Simulation summary

Crystal & Symmetry & Method & Reflectance (λ = 450 nm) [%] & Reflectance (λ = 550 nm) [%] & Reflectance (λ = 633 nm) [%] & Reflectance (λ = 650 nm) [%] \\
\hline
tetragonal Sr$_{2}$Au$_{4}$ZnGa$_{3}$ & P-4m2 & r2SCAN & 69 & 70 & 67 & 66 \\
tetragonal La$_{2}$Pt$_{4}$ZnGa$_{3}$ & P-4m2 & r2SCAN & 41 & 49 & 57 & 57 \\
ScTa6Sn6 & P6/mmm & r2SCAN & 47 & 48 & 53 & 53 \\
tetragonal InGa$_{2}$Ge$_{2}$ & I4/mmm & r2SCAN & 73 & 73 & 70 & 70 \\
orthorhombic CuGe$_{2}$P$_{3}$ & Imm2 & r2SCAN & 45 & 43 & 43 & 42 \\
trigonal Y$_{2}$NiPt$_{3}$Al$_{2}$ & P3m1 & r2SCAN & 45 & 51 & 59 & 60 \\
Nb4CoP & P4/mcc & r2SCAN & 57 & 61 & 60 & 61 \\
ThCu2In & P63/mmc & r2SCAN & 52 & 54 & 63 & 64 \\